Computed values

crystal & case & theory & remark & result \\
\hline
amorphous SiO2 with 4.1 OH per nm² & reaction OctSH → C8H17S* + H* (by S-H scission, opening one of the surface's Si-O bonds; OctSH = 1-octanethiol), 2.90 nm² cell & ωB97M-V//r2SCAN+rVV10 & not checked against measurements; one patch of a glass that a learned potential made; the slab has a lower form & ΔE$_{rxn}$ (separated reactants → adsorbed products, surface annealed) -0.37 eV \\
bare TiN(100) & reaction [C6H6N]* + Ru(C6H6)(chd) → [C6H6N]Ru(C6H6)* + chd (Ru(C6H6)(chd) = (benzene)(1,3-cyclohexadiene)ruthenium) at a full inhibitor layer of aniline (bound by aniline → C6H6N* + ½ H2; 4.5 per nm²), 1.78 nm² cell & r2SCAN+rVV10 & not checked against measurements; from a constrained structure, not a true saddle & transition-state energy referenced to the reactants at infinite separation 4.96 eV; E$_{a}$ from the adsorbed state 5.54 eV \\
near-interface Mg_In after H addition in a stack of amorphous Al$_{2}$O$_{3}$ on (001)-oriented bixbyite In$_{2}$O$_{3}$ & 3.8 Å deep in bixbyite-phase In$_{2}$O$_{3}$, relative to interface 1 & HSE & one site in one model; the passivant doesn't stay bonded at the defect; not checked against measurements & BE w.r.t. free H atom (E$_{F}$ at bixbyite In$_{2}$O$_{3}$ VB edge, positive = bound) 5.02 eV \\
gaseous Ga(vinyl) & name: vinylgallium & ωB97M-V//ωB97X-D3(BJ) & - & rms radius of the hole orbital for vertical ionization 1.9 Å \\
gaseous Ti(CH2Ph)Cl3 & - & PBE0-D3(BJ) & - & Ti-C bond distance, center to ligand 2.044 Å; Ti-Cl bond distance, center to ligand 2.186 Å; central Ti atomic charge from intrinsic atomic orbitals 1.24 e; net Bader charge on the Ti center 2.00 e \\
an isolated pair of neutral Sb and Pb atoms & lowest electronic state found, head-on collision, by centre-of-mass energy & scalar-relativistic ωB97M-V & not checked against measurements; lacks spin-orbit coupling, which matters here & r$_{min}$(E = 1 eV) 2.106 Å; r$_{min}$(E = 3 eV) 2.004 Å; r$_{min}$(E = 10 eV) 1.812 Å; r$_{min}$(E = 30 eV) 1.577 Å; r$_{min}$(E = 100 eV) 1.295 Å \\
amorphous Si3N4 with 4.3 NH2 and 4.3 NH per nm² & reaction N-H* + HfCp(NMe2)3 → N-Hf(C5H5)(NMe2)2* + HNMe2 (HfCp(NMe2)3 = (cyclopentadienyl)tris(dimethylamido)hafnium) at a full inhibitor layer of butyltrihydroxysilane (bound by Si(nBu)(OH)3 + NH2* → SiC4H11O3* + NH3; 3.4 per nm²), less one molecule per cell,, 1.16 nm² cell, gas at 10 Pa & transition-state theory on ωB97M-V//r2SCAN+rVV10 & not checked against measurements; an unconfirmed saddle; its edge-sharing tetrahedra may be unusually reactive; one patch of a glass that a learned potential made; the reference layer relaxed to a lower form; the slab has a lower form; with estimated vibrations & base-10 logarithm of the unimolecular rate constant from the adsorbed state in s⁻¹ at 250 °C -8.3 \\
CHCC_ad → CH_ad + C2_ad on O-precovered CoSi$_{2}$(111) (Si-term., 8.1 O_ad/nm²) & periodic surface cell of 1.12 square nanometres & harmonic transition-state theory on r2SCAN+rVV10//rev-vdW-DF2 & the same calculation in rev-vdW-DF2 missed its lab check on clean surfaces' barriers; the surface itself rearranges; the layer rearranges into a lower form than its reference; an adsorbed state may be short-lived; the layer has a lower arrangement that the search missed; the barrier may be too high, as the path starts above the reactants' lowest state; counts from the reactant's rearranged layer; the top may be too high, as its layer is in a higher form than the reactant's; the search may have missed a lower arrangement of the layer; may include a further rebuilding of the surface & log10 of the forward rate constant in s⁻¹ at 200 °C -9.4; log10 of the forward rate constant in s⁻¹ at 300 °C -5.5; log10 of the forward rate constant in s⁻¹ at 400 °C -2.8; log10 k$_{b}$ (s⁻¹ per site, unit coverages) at 300 °C 9.1 \\